MgRuIrO6 (space group P-31c) (at 600 K) was studied in DFT-r2SCAN (remark: metallic, and in good metals electrons carry most of the heat; the lattice part leaves out scattering by electrons, so may be too high), where its a-axis lattice thermal conductivity of a single 100 nm grain equals 5.3 W/m·K, its intragrain lattice thermal conductivity along b for a grain size of 100 nm equals 5.3 W/m·K and its intragrain lattice thermal conductivity along c for a grain size of 100 nm equals 5.6 W/m·K.
monoclinic SrAg2GeSe2S2 (space group C2) was studied in DFT-r2SCAN (remark: signs depend on the cell's orientation), where its piezoelectric modulus e34 equals -0.29 C/m² and its piezoelectric modulus e36 equals 0.26 C/m².
monoclinic ordered MgSnAs1.5P0.5 (space group C2) was studied in r2SCAN with spin–orbit coupling, where its carrier concentration n = p in the undoped material at 600 K equals 1.7e+14 cm⁻³ and its carrier concentration n = p in the undoped material at 900 K equals 1.8e+16 cm⁻³.
Within r2SCAN+U, orthorhombic YCrWO6 (space group Pna21) is found to have an Y RMS displacement per axis at 0 K of 0.034 angstrom, a Cr RMS displacement per axis at 0 K of 0.035 angstrom, a W RMS displacement per axis at 0 K of 0.025 angstrom and an O RMS displacement per axis at 0 K of 0.052 angstrom.
tetragonal CrHfNbO6 (space group P42nm) (600 K) was studied in r2SCAN+U, where its lattice heat conductivity equals 4.1 W/m·K, its isotopically pure lattice thermal conductivity equals 4.1 W/m·K, its lattice thermal conductivity at a crystallite size of 100 nm equals 3.1 W/m·K, its lattice thermal diffusivity equals 1.2 mm²/s, its volumetric heat capacity at constant volume equals 3.34 MJ/(m³ K) and its mode-heat-capacity-weighted average anharmonic linewidth as a percentage of frequency equals 5.0.
P-type carriers in monoclinic Hg3O2Cl2 (space group P21/c) was studied in HSE06 with spin–orbit coupling, where its thermopower at 300 K for a doping level of 1e+18 cm⁻³ equals 664 μV K⁻¹, its thermopower at 300 K for a doping level of 1e+19 cm⁻³ equals 466 μV K⁻¹, its thermopower at 300 K for a doping level of 1e+20 cm⁻³ equals 276 μV K⁻¹ and its thermopower at 300 K for a doping level of 1e+21 cm⁻³ equals 116 μV K⁻¹.
Ag2CdSiTe3Se (space group Cm) (at 300 K) was studied in r2SCAN+rVV10, where its lattice thermal conductivity along the a axis equals 0.63 W/m·K, its lattice thermal conductivity along the b axis equals 0.60 W/m·K and its κ_lat (c axis) equals 0.50 W/m·K.
Within r2SCAN+U, monoclinic Sr8Fe2Ru2O13 (space group C2/m) is found to have a vibrational free energy F_vib at T = 50 K of 51 meV/atom, a vibrational free energy F_vib at T = 100 K of 49 meV/atom, a vibrational free energy F_vib at T = 200 K of 36 meV/atom, a vibrational free energy F_vib at T = 298 K of 15 meV/atom, a vibrational free energy F_vib at T = 600 K of -89 meV/atom and a vibrational free energy F_vib at T = 1000 K of -284 meV/atom.
Within DFT-r2SCAN, monoclinic Ba3PdAl10O20 (space group C2/m) is found to have a pressure coefficient of the highest-frequency mode of 5.3 cm-1/GPa, a mode Grüneisen parameter γ of the highest optical phonon of 0.75, a lowest Grüneisen parameter among modes from 50 cm-1 upward of -0.2 and a B0 of 132 GPa.
monoclinic Ca11Fe2N10 (space group Cm) was studied in DFT-r2SCAN, where its spontaneous polarisation equals 20.3 μC/cm², its upper-bound estimate of the polarization reversal barrier Eb equals 28.4 meV/atom, its polar double-well depth (upper bound) equals 28.4 meV/atom, its upper bound on the ideal switching field equals 20.2 MV/cm and its E_nonpolar − E_polar equals 28.4 meV/atom.
Within HSE06 with spin–orbit coupling, p-type carriers in cubic ordered Ga0.875Al0.125Sb (space group F-43m) is found to have a maximum power factor per unit relaxation time (PF/τ) for Seebeck magnitudes ≥ 100 μV/K at 600 K of 13 ×10¹⁰ W/(m K² s) and a maximum power factor per unit relaxation time (PF/τ) for Seebeck magnitudes ≥ 100 μV/K at 900 K of 31 ×10¹⁰ W/(m K² s).
orthorhombic Ba4AgAuO6 (space group Cmcm) (300 K) was studied in DFT-r2SCAN, where its lattice thermal conductivity along the a axis equals 3.2 W/m·K, its lattice thermal conductivity along the b axis equals 2.6 W/m·K and its κ_lat (c axis) equals 2.4 W/m·K.
Within DFT-r2SCAN, CeOsSi (space group P4/nmm) is found to have an average phonon frequency of the Ce atoms of 103 cm^-1, an average phonon frequency of the Os atoms of 135 cm^-1 and an average phonon frequency of the Si atoms of 325 cm^-1.
KAlBr4 (space group Pnna) (at 300 K) was studied in r2SCAN+rVV10, where its lattice thermal conductivity along the a axis equals 0.40 W/m·K, its lattice thermal conductivity along the b axis equals 0.41 W/m·K and its κ_lat (c axis) equals 0.28 W/m·K.
Within DFT-r2SCAN, monoclinic YMoN3 (space group C2/c) is found to have an average phonon frequency of the Y atoms of 165 cm^-1, an average phonon frequency of the Mo atoms of 282 cm^-1 and an average phonon frequency of the N atoms of 506 cm^-1.
Within DFT-r2SCAN, tetragonal Fe3VSe4 (space group P-4) (300 K) is found to have a 50% thermal conductivity accumulation frequency at 100 nm grain size of 43 cm^-1 and a 90% thermal conductivity accumulation frequency at 100 nm grain size of 113 cm^-1.